Relaxed structures from a DFT study of interstitial Zr at the perfect 60° dislocation in Si (Fd-3m)

They can include metastable forms and reference structures, such as a clean host or a free molecule. Learned potentials proposed many of the starting structures, and made any amorphous part.

The defect in the dipole's cell (Si576Zr, charge +1, net moment 1 μB), relaxed in r2SCAN:
577
Lattice="18.2425 -18.9558 -1.0481 21.6862 18.9558 0.6063 0 0 15.3992" pbc="T T T"
Si 23.81 -0.411 -0.201
Si 25.94 0.462 -0.19
Si 17.622 -2.761 -0.062
Si 19.825 -16.198 0.013
Si 22.11 -15.4 0.025
Si 20.048 -6.721 0.05
Si 22.261 -5.924 0.048
Si 15.474 -3.597 0.007
Si 22.105 -3.56 -0.04
Si 24.318 -2.743 -0.02
Si 15.486 -15.429 0.072
Si 15.638 -13.078 0.138
Si 22.275 -13.031 0.073
Si 24.549 -12.269 0.113
Si 17.844 -12.248 0.09
Si 17.891 -9.889 0.107
Si 24.595 -9.874 0.109
Si 20.102 -9.084 0.082
Si 13.5 -6.833 0.146
Si 26.85 -6.651 0.127
Si 15.641 -5.95 0.087
Si 11.298 -3.18 0.141
Si 13.541 -9.151 0.176
Si 26.853 -9.076 0.17
Si 29.108 -5.775 0.205
Si 29.136 -3.329 0.165
Si 11.341 -9.881 0.343
Si 10.892 -0.932 0.331
Si 31.569 -2.639 0.381
Si 9.13 -6.144 0.482
Si 38.805 -0.423 0.524
Si 32.248 -0.33 0.475
Si 34.519 0.403 0.533
Si 6.915 -6.785 0.604
Si 9.144 -3.858 0.588
Si 34.953 2.738 0.737
Si 4.994 -2.747 0.758
Si 30.794 3.843 0.902
Si 33.026 6.769 0.882
Si 5.435 -0.41 0.972
Si 7.71 0.311 1.04
Si 1.153 0.415 0.98
Si 30.81 6.129 1
Si 29.048 0.885 1.14
Si 8.4 2.621 1.134
Si 28.599 9.865 1.14
Si 28.642 3.139 1.307
Si 10.841 3.29 1.341
Si 10.841 5.745 1.297
Si 26.441 6.809 1.321
Si 13.093 9.058 1.322
Si 26.402 9.13 1.3
Si 24.307 13.068 1.349
Si 24.45 3.585 1.445
Si 17.675 5.914 1.428
Si 24.295 5.939 1.376
Si 13.095 6.633 1.361
Si 19.886 6.711 1.423
Si 19.838 9.075 1.399
Si 15.349 9.859 1.379
Si 22.048 9.884 1.367
Si 22.1 12.242 1.394
Si 15.404 12.253 1.386
Si 17.677 13.018 1.422
Si 24.462 15.419 1.422
Si 15.619 2.726 1.491
Si 22.302 2.748 1.526
Si 17.826 3.548 1.506
Si 17.869 15.384 1.492
Si 20.142 16.189 1.49
Si 13.973 -0.457 1.672
Si 20.535 -0.414 1.716
Si 27.183 -0.32 1.728
Si 16.112 0.389 1.657
Si 22.712 0.407 1.721
Si 18.754 -3.568 1.876
Si 25.545 -3.506 1.939
Si 14.372 -2.808 1.924
Si 20.938 -2.761 1.863
Si 16.523 -16.236 1.976
Si 18.759 -15.397 1.95
Si 18.929 -13.037 2.005
Si 21.168 -12.237 1.999
Si 21.219 -9.869 2.007
Si 16.796 -9.098 2.038
Si 23.457 -9.081 2.024
Si 16.737 -6.744 2.012
Si 23.419 -6.702 1.985
Si 18.921 -5.928 1.966
Si 25.655 -5.889 2.026
Si 12.362 -3.908 2.046
Si 27.791 -2.627 2.002
Si 14.577 -12.262 2.07
Si 14.612 -9.925 2.097
Si 27.976 -9.922 2.115
Si 12.436 -6.19 2.123
Si 30.238 -6.631 2.153
Si 10.238 -9.164 2.306
Si 32.526 -5.886 2.257
Si 32.656 -3.501 2.313
Si 31.167 0.707 2.282
Si 10.231 -6.864 2.368
Si 35.002 -2.763 2.364
Si 8.128 -2.952 2.548
Si 35.51 -0.433 2.453
Si 37.777 0.383 2.466
Si 5.869 -5.965 2.553
Si 5.942 -3.638 2.65
Si 33.955 3.614 2.677
Si 10.847 -0.899 2.776
Si 31.749 2.933 2.768
Si 34.056 5.944 2.778
Si 2.191 -0.396 2.907
Si 4.479 0.406 2.942
Si 8.569 -0.669 2.96
Si 4.953 2.744 2.998
Si 29.718 6.826 2.975
Si 29.7 9.129 3.036
Si 7.299 3.466 3.062
Si 7.42 5.857 3.095
Si 27.555 6.038 3.226
Si 9.709 6.598 3.199
Si 11.967 9.894 3.23
Si 25.313 9.931 3.22
Si 12.148 2.625 3.321
Si 27.647 3.708 3.344
Si 14.286 5.877 3.306
Si 16.52 6.692 3.343
Si 23.183 6.743 3.293
Si 16.485 9.071 3.313
Si 23.136 9.093 3.282
Si 18.724 9.859 3.326
Si 18.781 12.227 3.344
Si 25.35 12.259 3.258
Si 21.02 13.03 3.333
Si 25.553 2.8 3.382
Si 14.394 3.494 3.381
Si 21.167 3.561 3.43
Si 21.004 5.92 3.352
Si 21.204 15.39 3.404
Si 23.444 16.221 3.379
Si 12.69 0.306 3.501
Si 18.985 2.75 3.45
Si 17.218 -0.423 3.624
Si 19.38 0.404 3.611
Si 26.083 0.49 3.647
Si 23.919 -0.395 3.667
Si 15.483 -3.602 3.848
Si 22.104 -3.555 3.809
Si 17.628 -2.767 3.788
Si 24.32 -2.742 3.83
Si 19.82 -16.196 3.866
Si 15.465 -15.431 3.907
Si 22.104 -15.394 3.875
Si 22.271 -13.028 3.922
Si 17.84 -12.251 3.938
Si 20.1 -9.085 3.93
Si 20.048 -6.72 3.896
Si 15.64 -5.957 3.941
Si 22.261 -5.923 3.896
Si 11.222 -2.999 3.857
Si 15.63 -13.078 3.976
Si 24.545 -12.266 3.96
Si 17.888 -9.891 3.956
Si 24.592 -9.874 3.958
Si 26.848 -9.077 4.019
Si 13.512 -6.874 4.05
Si 26.839 -6.653 3.974
Si 29.09 -5.768 4.041
Si 29.078 -3.319 3.994
Si 13.544 -9.184 4.055
Si 11.338 -9.906 4.198
Si 31.504 -2.648 4.211
Si 32.062 -0.315 4.222
Si 9.14 -6.098 4.32
Si 34.403 0.408 4.336
Si 6.927 -6.758 4.446
Si 9.138 -3.799 4.413
Si 38.801 -0.43 4.381
Si 5.023 -2.748 4.625
Si 34.923 2.732 4.567
Si 33.015 6.74 4.739
Si 1.131 0.419 4.827
Si 30.8 3.778 4.774
Si 5.54 -0.422 4.862
Si 30.802 6.079 4.863
Si 7.883 0.289 4.978
Si 8.434 2.626 4.995
Si 28.604 9.888 4.984
Si 26.43 6.85 5.117
Si 26.4 9.163 5.121
Si 10.856 3.298 5.2
Si 10.847 5.748 5.152
Si 24.286 5.971 5.209
Si 13.098 6.634 5.213
Si 13.091 9.058 5.173
Si 15.346 9.859 5.231
Si 22.049 9.882 5.219
Si 22.103 12.241 5.247
Si 15.397 12.251 5.236
Si 24.314 13.063 5.209
Si 15.609 2.725 5.338
Si 28.712 2.975 5.307
Si 24.424 3.627 5.269
Si 17.672 5.909 5.28
Si 19.885 6.708 5.276
Si 19.839 9.073 5.251
Si 17.67 13.016 5.271
Si 17.839 15.381 5.332
Si 24.483 15.417 5.286
Si 20.121 16.185 5.334
Si 22.292 2.759 5.366
Si 17.823 3.542 5.357
Si 13.843 -0.503 5.495
Si 20.541 -0.411 5.545
Si 16.009 0.377 5.494
Si 22.703 0.417 5.53
Si 27.24 -0.325 5.638
Si 18.748 -3.572 5.725
Si 20.926 -2.758 5.704
Si 16.5 -16.234 5.819
Si 18.746 -15.403 5.8
Si 23.412 -6.706 5.836
Si 18.927 -5.93 5.817
Si 12.293 -3.739 5.81
Si 25.527 -3.512 5.794
Si 14.378 -2.811 5.762
Si 18.922 -13.042 5.855
Si 14.593 -12.277 5.926
Si 21.163 -12.241 5.85
Si 21.214 -9.873 5.858
Si 16.8 -9.097 5.889
Si 23.453 -9.086 5.874
Si 16.744 -6.742 5.863
Si 12.389 -6.064 5.939
Si 25.646 -5.893 5.876
Si 27.771 -2.645 5.867
Si 14.628 -9.952 5.957
Si 27.974 -9.916 5.964
Si 30.228 -6.613 5.996
Si 10.243 -9.146 6.146
Si 32.517 -5.873 6.102
Si 10.224 -6.843 6.207
Si 32.631 -3.483 6.152
Si 34.981 -2.758 6.208
Si 31.369 0.646 6.24
Si 35.441 -0.42 6.269
Si 37.737 0.385 6.301
Si 5.886 -5.959 6.408
Si 8.19 -2.951 6.422
Si 29.087 0.862 6.37
Si 5.988 -3.629 6.515
Si 33.998 3.62 6.539
Si 31.812 2.927 6.638
Si 34.072 5.946 6.633
Si 2.173 -0.394 6.733
Si 4.442 0.418 6.75
Si 4.953 2.749 6.838
Si 29.713 6.846 6.815
Si 8.771 -0.726 6.918
Si 7.3 3.481 6.902
Si 7.418 5.867 6.94
Si 29.705 9.147 6.878
Si 27.509 6.176 7.049
Si 9.708 6.606 7.048
Si 27.573 3.893 7.114
Si 23.192 6.744 7.148
Si 23.142 9.094 7.136
Si 11.963 9.906 7.077
Si 25.329 9.911 7.077
Si 25.367 12.248 7.113
Si 12.151 2.593 7.18
Si 25.521 2.87 7.193
Si 14.391 3.483 7.235
Si 14.283 5.867 7.158
Si 21.012 5.92 7.204
Si 16.517 6.687 7.193
Si 16.483 9.067 7.161
Si 18.721 9.857 7.175
Si 18.777 12.224 7.19
Si 21.015 13.027 7.181
Si 21.19 15.386 7.244
Si 23.426 16.224 7.217
Si 18.991 2.75 7.302
Si 21.174 3.56 7.285
Si 17.218 -0.419 7.441
Si 12.753 0.279 7.425
Si 19.394 0.403 7.445
Si 25.907 0.547 7.383
Si 23.807 -0.394 7.498
Si 22.077 -3.555 7.648
Si 17.623 -2.761 7.635
Si 19.823 -16.2 7.711
Si 22.109 -15.401 7.723
Si 20.045 -6.722 7.749
Si 22.255 -5.921 7.745
Si 15.474 -3.598 7.706
Si 24.277 -2.738 7.663
Si 15.475 -15.434 7.773
Si 15.633 -13.083 7.838
Si 22.273 -13.033 7.772
Si 17.84 -12.251 7.791
Si 24.547 -12.27 7.813
Si 17.888 -9.891 7.807
Si 24.592 -9.875 7.809
Si 20.099 -9.085 7.782
Si 13.498 -6.837 7.845
Si 26.837 -6.648 7.825
Si 15.639 -5.952 7.786
Si 11.301 -3.179 7.842
Si 13.537 -9.156 7.876
Si 26.848 -9.074 7.869
Si 29.088 -5.76 7.897
Si 29.063 -3.303 7.863
Si 11.337 -9.889 8.043
Si 10.894 -0.931 8.031
Si 31.512 -2.651 8.086
Si 9.131 -6.142 8.182
Si 38.797 -0.425 8.217
Si 32.189 -0.346 8.175
Si 34.475 0.399 8.24
Si 6.917 -6.783 8.304
Si 9.147 -3.856 8.288
Si 34.939 2.731 8.436
Si 4.995 -2.747 8.457
Si 30.784 3.813 8.598
Si 33.019 6.758 8.581
Si 5.438 -0.411 8.671
Si 7.712 0.31 8.739
Si 1.148 0.413 8.676
Si 30.805 6.107 8.701
Si 28.969 0.894 8.829
Si 8.401 2.62 8.834
Si 28.599 9.867 8.838
Si 28.617 3.151 9.034
Si 10.842 3.29 9.041
Si 10.842 5.744 8.996
Si 26.435 6.824 9.021
Si 13.091 9.058 9.016
Si 26.399 9.141 9
Si 24.307 13.067 9.047
Si 24.438 3.616 9.136
Si 17.676 5.913 9.128
Si 24.287 5.961 9.074
Si 13.095 6.633 9.059
Si 19.887 6.712 9.123
Si 19.839 9.074 9.098
Si 15.347 9.861 9.077
Si 22.049 9.882 9.07
Si 22.101 12.24 9.094
Si 15.398 12.256 9.078
Si 17.672 13.019 9.117
Si 24.464 15.418 9.119
Si 15.62 2.725 9.191
Si 22.3 2.756 9.226
Si 17.827 3.548 9.206
Si 17.841 15.387 9.171
Si 20.125 16.188 9.18
Si 27.015 -0.317 9.3
Si 13.975 -0.457 9.372
Si 20.537 -0.409 9.418
Si 16.113 0.388 9.359
Si 22.714 0.417 9.421
Si 18.76 -15.397 9.648
Si 18.75 -3.567 9.578
Si 25.46 -3.49 9.621
Si 14.375 -2.808 9.625
Si 20.933 -2.757 9.562
Si 27.628 -2.548 9.618
Si 16.523 -16.236 9.672
Si 18.93 -13.037 9.704
Si 21.169 -12.236 9.698
Si 21.219 -9.868 9.707
Si 16.792 -9.1 9.737
Si 23.456 -9.077 9.723
Si 16.736 -6.746 9.712
Si 23.414 -6.696 9.684
Si 18.92 -5.928 9.667
Si 25.647 -5.874 9.722
Si 12.364 -3.908 9.746
Si 14.57 -12.269 9.77
Si 14.607 -9.93 9.797
Si 27.976 -9.919 9.811
Si 30.246 -6.626 9.829
Si 12.436 -6.191 9.823
Si 10.238 -9.164 10.005
Si 32.532 -5.882 9.955
Si 32.657 -3.495 10.004
Si 31.122 0.682 10.014
Si 10.232 -6.864 10.067
Si 35.001 -2.764 10.058
Si 35.506 -0.433 10.143
Si 8.128 -2.951 10.248
Si 37.775 0.383 10.161
Si 5.868 -5.963 10.252
Si 5.942 -3.637 10.35
Si 33.939 3.599 10.378
Si 10.848 -0.899 10.476
Si 31.725 2.918 10.486
Si 34.047 5.933 10.478
Si 2.192 -0.398 10.601
Si 4.48 0.406 10.639
Si 8.57 -0.669 10.66
Si 4.954 2.744 10.696
Si 29.716 6.827 10.671
Si 29.7 9.13 10.734
Si 7.3 3.466 10.761
Si 7.42 5.858 10.794
Si 27.547 6.061 10.928
Si 9.709 6.6 10.898
Si 11.968 9.896 10.924
Si 25.311 9.936 10.921
Si 12.149 2.625 11.021
Si 14.287 5.877 11.005
Si 16.521 6.692 11.042
Si 23.185 6.738 11.004
Si 16.486 9.072 11.01
Si 23.136 9.09 10.988
Si 18.724 9.86 11.024
Si 18.78 12.228 11.038
Si 25.348 12.262 10.958
Si 21.02 13.03 11.031
Si 25.548 2.818 11.057
Si 14.395 3.494 11.081
Si 21.167 3.563 11.133
Si 27.634 3.738 11.055
Si 21.004 5.921 11.054
Si 21.198 15.39 11.093
Si 23.44 16.22 11.073
Si 12.691 0.306 11.201
Si 18.987 2.75 11.152
Si 17.22 -0.423 11.326
Si 19.382 0.404 11.314
Si 26.081 0.516 11.32
Zr 28.898 -0.824 11.404
Si 23.924 -0.392 11.369
Si 22.094 -3.55 11.516
Si 17.631 -2.766 11.493
Si 24.307 -2.738 11.542
Si 19.824 -16.195 11.562
Si 15.478 -15.423 11.605
Si 22.107 -15.392 11.573
Si 22.274 -13.025 11.621
Si 17.844 -12.247 11.637
Si 20.102 -9.082 11.63
Si 20.049 -6.717 11.596
Si 15.639 -5.958 11.642
Si 22.262 -5.917 11.596
Si 15.485 -3.603 11.551
Si 11.222 -3 11.556
Si 15.634 -13.071 11.675
Si 24.548 -12.261 11.659
Si 17.89 -9.887 11.655
Si 24.596 -9.866 11.656
Si 26.855 -9.068 11.716
Si 13.512 -6.875 11.75
Si 26.838 -6.636 11.67
Si 29.115 -5.799 11.738
Si 13.542 -9.186 11.755
Si 29.231 -3.373 11.77
Si 11.336 -9.909 11.897
Si 9.139 -6.098 12.019
Si 31.619 -2.655 11.974
Si 32.103 -0.307 11.961
Si 34.451 0.424 12.044
Si 6.925 -6.758 12.145
Si 9.137 -3.799 12.112
Si 38.81 -0.429 12.072
Si 5.019 -2.748 12.323
Si 34.937 2.746 12.268
Si 33.011 6.737 12.439
Si 1.138 0.419 12.521
Si 30.787 3.779 12.485
Si 5.538 -0.422 12.561
Si 30.795 6.081 12.562
Si 7.882 0.289 12.677
Si 8.433 2.626 12.694
Si 28.601 9.889 12.682
Si 26.423 6.858 12.821
Si 26.396 9.169 12.823
Si 10.856 3.298 12.899
Si 10.848 5.749 12.85
Si 24.294 5.946 12.917
Si 13.099 6.635 12.911
Si 13.094 9.059 12.869
Si 15.349 9.858 12.929
Si 22.05 9.881 12.923
Si 22.102 12.241 12.948
Si 15.405 12.251 12.933
Si 24.313 13.064 12.91
Si 15.609 2.725 13.039
Si 28.701 2.957 12.994
Si 24.438 3.589 12.984
Si 17.673 5.909 12.98
Si 19.885 6.708 12.977
Si 19.838 9.073 12.95
Si 17.677 13.015 12.968
Si 17.851 15.38 13.024
Si 24.478 15.418 12.983
Si 20.129 16.186 13.028
Si 22.293 2.757 13.067
Si 17.823 3.542 13.058
Si 13.842 -0.503 13.195
Si 20.548 -0.413 13.247
Si 16.009 0.377 13.194
Si 22.711 0.417 13.234
Si 18.754 -3.571 13.433
Si 20.934 -2.759 13.418
Si 27.197 -0.375 13.393
Si 16.511 -16.228 13.518
Si 18.754 -15.398 13.498
Si 21.168 -12.237 13.549
Si 23.418 -6.699 13.535
Si 18.929 -5.928 13.518
Si 12.292 -3.74 13.509
Si 25.544 -3.507 13.486
Si 14.377 -2.811 13.463
Si 18.927 -13.038 13.554
Si 14.598 -12.272 13.625
Si 21.218 -9.868 13.557
Si 16.802 -9.094 13.588
Si 23.459 -9.081 13.573
Si 16.746 -6.74 13.563
Si 12.388 -6.065 13.639
Si 25.657 -5.889 13.58
Si 27.816 -2.686 13.614
Si 14.63 -9.948 13.657
Si 27.979 -9.912 13.662
Si 30.251 -6.617 13.705
Si 10.24 -9.147 13.846
Si 32.541 -5.869 13.803
Si 10.222 -6.844 13.906
Si 32.728 -3.479 13.893
Si 35.045 -2.757 13.924
Si 35.485 -0.417 13.972
Si 37.767 0.39 13.997
Si 31.405 0.671 13.96
Si 5.885 -5.959 14.108
Si 8.187 -2.951 14.121
Si 29.105 0.858 14.072
Si 5.984 -3.629 14.214
Si 34.012 3.63 14.24
Si 31.822 2.956 14.346
Si 34.076 5.955 14.333
Si 2.172 -0.393 14.433
Si 4.442 0.418 14.449
Si 4.953 2.75 14.538
Si 29.707 6.848 14.514
Si 8.769 -0.727 14.618
Si 7.3 3.482 14.601
Si 7.42 5.87 14.639
Si 29.701 9.148 14.575
Si 27.506 6.163 14.742
Si 9.71 6.608 14.746
Si 27.571 3.876 14.81
Si 23.144 9.085 14.837
Si 11.972 9.902 14.776
Si 25.328 9.91 14.782
Si 25.366 12.248 14.815
Si 12.15 2.593 14.879
Si 25.546 2.808 14.913
Si 14.39 3.483 14.934
Si 14.283 5.869 14.857
Si 21.013 5.917 14.905
Si 16.516 6.687 14.892
Si 23.198 6.731 14.851
Si 16.483 9.066 14.861
Si 18.721 9.857 14.875
Si 18.778 12.224 14.891
Si 21.015 13.03 14.881
Si 21.191 15.388 14.943
Si 23.426 16.225 14.917
Si 18.992 2.749 15.002
Si 21.175 3.557 14.986
Si 17.219 -0.419 15.14
Si 12.751 0.279 15.123
Si 19.395 0.402 15.144
